Calculated properties

According to r2SCAN, Nb7HfBaRb7O24 (No. 160) has an algebraically smallest principal piezoelectric strain constant under a polar-axis field of 4.6 pC/N, a k²_max (thickness-shear mode) of 60.0 %, a maximum e31,f of 5.47 C/m² and a (e31,f²/ε)_max of 50.4 GPa.
At the r2SCAN level, the scandium aluminum nitride ScAl16N17 (No. 36) shows an algebraically smallest principal piezoelectric strain constant under a polar-axis field of -2.8 pC/N, a k²_max (thickness-shear mode) of 8.3 %, a maximum e31,f of 1.23 C/m², a (e31,f²/ε)_max of 15.6 GPa and a thin-film sensor figure of merit (FOM) under substrate clamping of 12.7 GV/m.
According to r2SCAN+rVV10, SrHgSiS4 (Pnn2) has an algebraically smallest principal piezoelectric strain constant under a polar-axis field of -2.6 pC/N, a k²_max (thickness-shear mode) of 1.0 %, a maximum e31,f of 0.21 C/m² and a (e31,f²/ε)_max of 0.4 GPa.